Simulation summary

Crystal & Case & Method & Remark & TS C···O distance (bond cleavage) [Å] & Absolute value of the transition-state imaginary frequency, frozen slab [cm^-1] & Total net Bader charge of the adsorbed species in the TS geometry [e] & ZPE correction to the forward barrier [eV] \\
\hline
CCHC(C)O* dissociation to CCHCC* + O* at the (10-11) surface of ruthenium & - & rev-vdW-DF2 & - & 2.01 & 431 & -1.75 & -0.07 \\
CO$_2$* → CO* + O* on Mo(110) precovered with 5.3 C/nm² & 1.12 nm² cell & rev-vdW-DF2 & the layer has a lower arrangement that the search missed; the surface itself rearranges & 1.85 & 380 & -1.49 & -0.05 \\